compound & symmetry & system & functional & remark & result \\
\hline
a-Al$_{2}$O$_{3}$ with a surface OH coverage of 7.2 per nm² & - & reaction [C4H11O3Si]* + Mo(CO)6 → [C4H11O3Si]Mo(CO)5* + CO at a full inhibitor layer of butyltrihydroxysilane (bound by Si(nBu)(OH)3 + OH* → SiC4H11O3* + H2O; 3.6 per nm²), less one molecule per cell,, 1.11 nm² cell & r2SCAN+rVV10 & one patch of a glass that a learned potential made; the reference layer relaxed to a lower form; the slab has a lower form & transition-state Mo–O distance (reacting atoms) 3.08 angstrom; transition-state Mo–C distance (reacting atoms) 3.17 angstrom \\
stepped Si(001)-2x1:H surface, SB steps, no rebonding at the edge & - & reaction Si3H8(g) + H* → Si2H5* + SiH4(g) (exchange with a surface group; the molecule's Si atom gives one of its own H atoms to the leaving group, and takes the surface's) at a surface Si atom at a step's edge, 4.73 nm² cell & r2SCAN+rVV10 & - & d(Si–Si) at the TS (bond formed) 3.14 angstrom; TS bond distance Si-H, shorter of the two bonds formed in the reaction 1.60 angstrom; TS bond distance Si-H, longer of the two bonds formed in the reaction 2.24 angstrom; transition-state interatomic distance of the Si–Si bond broken in the reaction 2.82 angstrom; TS bond length of the shorter of the two Si–H bonds that are cleaved 1.52 angstrom; transition-state interatomic distance of the Si–H bond broken in the reaction, larger of two values 1.70 angstrom \\
the reaction Ni(cyclo[CCHCHCHCH])(NO)* → Ni(NO)* + cyclo[CCHCHCHCH]* on Ni-terminated δ-Ni2Si(100) (axes b < a < c) & - & - & r2SCAN+rVV10//rev-vdW-DF2 & this method puts whole depositions too far uphill & surface reaction energy ΔE, each adsorbate in its own cell -0.05 eV \\
amorphous In-Ga oxide (In:Ga = 1:1) & - & 12 O atoms (those within 4 Å of the defect) at an O vacancy (charge +2; the missing O was bonded to 3 In; nearest metals In at 1.9 Å, In at 2.3 Å, In at 2.4 Å, In at 3.1 Å and Ga at 3.2 Å) & r²SCAN & not checked against measurements; a learned potential made the glass; without the cell's charged background, about 0.2 eV higher per unit of positive charge & average initial-state O 1s core-level binding energy shift relative to the same atoms in the defect-free structure 0.14 eV \\
gaseous AlF2(C2H5) & - & - & rev-vdW-DF2//r2SCAN+rVV10 & only r2SCAN+rVV10 has a lab check's verdict & dimer formation energy from two monomers per dimer, negative if bound -1.84 eV \\
amorphous InGaZnO4 & - & Ga atom (bonded to 6 O at 1.92 to 2.09 Å), defect-free, quenched sample 4 & r²SCAN & such values missed their lab check; a learned potential made the glass & C_Q (e²qQ/h) of ⁷¹Ga 13.6 MHz; EFG asymmetry parameter η 0.40 \\
aqueous cleavage of the Si-O bond of SiF3-OSO2OH (a cluster model of SiO2 in sulfuric acid) by HF & - & 3 further explicit waters, etchant at 1 mol/L, associative path & LC-ωPBE-D3(BJ)/SMD//B3LYP-D4 & this method missed its lab check; the change with temperature is unreliable & log10 of the per-bond transition state theory rate in s⁻¹ at 80 °C in 1 M etchant 9.6 \\
gaseous AlMe(SMe)⁻ & - & anion of: (methanethiolato)(methyl)aluminium & ωB97M-V//ωB97X-D3(BJ) & - & ground-state multiplicity 1 \\
amorphous oxide with a metal composition of In:Ga:Zn = 3:1:2 & - & In atom (bonded to 5 O and 1 H; to 6 O without the defect; 2.14 Å from the defect) at an O vacancy holding one H (charge +1; as H on metal; the missing O was bonded to 4 In; nearest metals In at 2.1 Å, In at 2.3 Å, In at 2.3 Å, In at 2.5 Å and Ga at 3.5 Å) & HSE06 on r2SCAN geometries & such values missed their lab check, which had only other elements; a learned potential made the glass & ¹¹⁵In quadrupolar coupling constant C_Q -103 MHz \\
polar o-ZrO$_{2}$ with 6.25% of the cations replaced by Er and 1.56% of the O sites left vacant as compensation & - & (001) film at 0% biaxial strain, one quasi-random Zr30Er2O63 cell, single domain, axis 1 the long one and 3 along the polarization as counted from fluorite & LDA & not checked against measurements & stiffness coefficient C11 382 GPa; stiffness coefficient C22 382 GPa; stiffness coefficient C33 372 GPa; stiffness coefficient C23 133 GPa; stiffness coefficient C13 131 GPa; stiffness coefficient C12 164 GPa \\
hexagonal SiC & No. 186 & N on Si's site at the double Shockley stacking fault (6,2) on (0001), 4H polytype, Zhdanov numbers counted towards the Si face, charge +1 & r2SCAN (VASP) & - & Bader charge on N at the site closest to the fault plane -0.6 e; d$_{min}$(N–C) at the site closest to the fault plane 1.681 angstrom; N off-site displacement (site nearest the fault plane) 0.00 angstrom; net atomic charge of N from Bader analysis, far from the fault -0.6 e; d$_{min}$(N–C) far from the fault 1.680 angstrom; off-center displacement of N far from the fault 0.00 angstrom \\
loss of one H atom from adsorbed CH$_{3}$C(O)CHCHCHCH to the Ru(0001) surface, leaving CH$_{3}$C(O)CHCHCHC* and H* & - & - & rev-vdW-DF2 & not checked against measurements & surface reaction energy ΔE, each adsorbate in its own cell -0.35 eV \\
cubic RuAl & No. 221 & randomly placed interstitial N atoms, 2.8 per 100 lattice sites & GGA-PBEsol & - & closest N···N contact 3.00 angstrom; shortest N–Al distance 1.81 angstrom; shortest N–Ru distance 2.05 angstrom; closest Al···Al contact 2.48 angstrom; shortest Al–Ru distance 2.42 angstrom; closest Ru···Ru contact 2.90 angstrom \\
step in which adsorbed CHCHC(CHC)CHCH and adsorbed O react to give adsorbed CHCHC(CHC)CHC and adsorbed OH on Co(0001) & - & - & optB88-vdW//rev-vdW-DF2 & not checked against measurements & surface reaction energy ΔE, each adsorbate in its own cell 0.30 eV \\
Mo(110) surface with a 1/2 ML (2×1) oxygen overlayer in threefold sites & - & surface O atom (bonded to 3 Mo, and to Mo of the adsorbate; 0.1 Å above the adsorbate-free surface's top heavy atom) beside intact adsorbed MoO2Cl2, coverage 0.89 per nm² & PBEsol ΔSCF on r2SCAN+rVV10 geometries & its lab check passed, but had no case like this; partly dissociated, with a bond stretched by over 18% & O 1s BE (vs. E$_{F}$, one-point calibration to experiment) 531.10 eV \\
the gas-phase dissociative electron attachment e⁻ + CH3Cl → CH3⁻ + Cl & - & - & B2GP-PLYP-D3(BJ)//ωB97X-D3(BJ) & not checked against measurements & minimum energy thermochemically required for the reaction at 0 K 3.48 eV \\